First-principles data

At the RPBE level, LiSrCo25Ni15Al4B12 in R3m (remark: on (0001)) shows a PZC (RPBE) of -1.10 V and an EDL capacitance calculated with the RPBE functional of 14.2 μF/cm². At the r2SCAN+rVV10 level, Cd3TeSeS in P3m1 shows a shear modulus μ of 14 GPa and a Young's modulus of 40 GPa.